Q: What does r²SCAN+rVV10 give for trigonal silicon nitride (101̄0)/hexagonal molybdenum disulfide (0001)?
A: The work of interfacial separation is 0.66 J m⁻², the d_min (film–substrate) is 2.31 angstrom and the dipole potential step across the interface is 0.99 eV.

Task: estimate the r²SCAN+rVV10 result for Sr₂ZnN₂ (001)/calcium titanate (010).
Answer: work of interfacial separation 3.04 J m⁻², d_min (film–substrate) 2.07 angstrom and dipole potential step across the interface -3.97 eV

Q: What does r²SCAN+rVV10 give for sodium (110) bonded to Ta-terminated tantalum nitride (0001) (tungsten carbide type)?
A: The work of separation (WoS) is 1.62 J m⁻², the W_adh (upper limit 2 × metal surface energy) is 0.53 J m⁻², the wetting angle is 0 deg and the equilibrium interface separation deq is 2.86 angstrom.

Q: What does r²SCAN+rVV10 give for P63/mmc Ti2AlN(0001) on R-3m B6As(01-12) (remark: this method failed a lab check: work of separation)?
A: The work of interfacial separation is 4.88 J m⁻².

Task: estimate the r²SCAN+rVV10 result for HgCdTe₂ (100) [zincblende (110)]/cadmium telluride (110), coincidence cell 2.
Answer: work of separation (WoS) 0.75 J m⁻², closest approach of atoms across the junction 2.82 angstrom and potential energy step across the interfacial dipole layer -0.12 eV

Q: What does r²SCAN+rVV10 give for CuZn(110) on N-ended Ta2N(11−21) (ε-Fe2N structure)?
A: The work of separation (WoS) is 2.03 J m⁻², the W_adh (upper limit 2 × metal surface energy) is 2.03 J m⁻², the wetting angle is 75 deg and the equilibrium interface separation deq is 1.49 angstrom.

Task: estimate the r²SCAN+rVV10 result for Fm-3m NiSi2(111) on Pmn21 AgCd2GaS4(100) (remark: this method failed a lab check: work of separation).
Answer: work of interfacial separation 1.00 J m⁻²

Task: estimate the r²SCAN+rVV10 result for yttrium phosphide (100)/niobium-tin (100).
Answer: work of interfacial separation 1.89 J m⁻², d_min (film–substrate) 2.41 angstrom and contact potential 0.37 eV

Task: estimate the r²SCAN+rVV10 result for Pbam Pb3O4(100) on C2/m MgMoO4(010).
Answer: work of interfacial separation 0.43 J m⁻², d_min (film–substrate) 2.08 angstrom and dipole potential step across the interface -0.20 eV

Q: What does r²SCAN+rVV10 give for Bi₂OS₂ (001)/AlInP₂ (001) [zincblende (100)]?
A: The work of interfacial separation is 0.64 J m⁻², the d_min (film–substrate) is 2.96 angstrom and the dipole potential step across the interface is -0.49 eV.

Task: estimate the r²SCAN+rVV10 result for C2/m TaAs2(20-1) on P-3m1 BaMg2P2(10-11) (remark: this method failed a lab check: work of separation).
Answer: work of interfacial separation 0.88 J m⁻²

Q: What does r²SCAN+rVV10 give for silver thioarsenite (112̄0)/KErS₂ (0001)?
A: The work of interfacial separation is 0.58 J m⁻², the d_min (film–substrate) is 2.52 angstrom and the dipole potential step across the interface is 2.47 eV.